Task: estimate the r2SCAN-L result for ScTa3Nb5 [Imm2] (remark: doubtful: it includes the strain energy of another functional's geometry).
Answer: formation enthalpy 0.1 eV per atom

Task: estimate the TM result for ordered Hf0.6Zr0.4S1.8Te0.2 [Cm] (remark: doubtful: it includes the strain energy of another functional's geometry).
Answer: formation enthalpy -1.6 eV per atom